Simulation summary

barium nickel oxide (Ba3NiO4) (#167) by WC (remark: doubtful) → calculated widest gap near the Fermi level 0.991 eV
cobalt osmium fluoride (CoOsF6) (#148), (11-20) slab, 7.8-Å-thick slab by HISS → calculated band gap 3.24 eV